Calculated properties

monoclinic zirconium dioxide, defect pair of Al substituting for Zr and Ta substituting for Zr, charge -1, spin 1/2, about C1 symmetry, nucleus: Ta with 7 O at 2.02 to 2.23 Å, part of the defect and with the most spin by r²SCAN on HSE06 geometries (remark: transition-metal guests' couplings missed their lab check; the orbital term is left out, and may be large; the isotropic part lacks core polarization; in a test radical the isotropic part was over 25% off the all-electron value) -> tantalum-181 axial hyperfine constant (A∥ − a)/2 57.8 MHz